HISS gives an O vacancy with added Cl near the interface of amorphous SiO2 on β-Ga2O3(-201) (1.0 Å into the β-Ga2O3 from interface 1) (remark: one site in one model; shallow levels aren't counted) a stable charge with the Fermi level at the VBM of β-Ga2O3 of 1 e and a thermodynamically stable charge state with Fermi level at the conduction band edge of β-Ga2O3 of -1 e.